Computed values

RPBE on r²SCAN geometries gives dissolved Sn in NbN (P-6m2) (rich limits set by the pure elements or spontaneous vacancies, ignoring other compounds) (remark: the same calculation in r2SCAN missed its lab check; this route is in doubt) an equilibrium activation energy of diffusion by N vacancies, from its most stable site (Nb-rich) of 8.41 eV and an equilibrium activation energy of diffusion by N vacancies, from its most stable site (N-rich) of 14.14 eV.